{"compound": "amorphous SiO2 with 4.1×10¹⁴ OH/cm²", "system": "bis(cyclopentadienyl)dihydridomolybdenum adsorbed on a full inhibitor layer of bis(dimethylamino)dimethylsilane (bound by SiMe2(NMe2)2 + H* → SiC4H12N* + C2H7N; 2.1 per nm²), less one molecule per cell,, 1.45 nm² of surface per supercell", "method": "rev-vdW-DF2//r2SCAN+rVV10", "remark": "not checked against measurements; one patch of a glass that a learned potential made; the reference layer relaxed to a lower form; the slab has a lower form", "molecular E_ads, negative for exothermic adsorption [eV]": -0.68}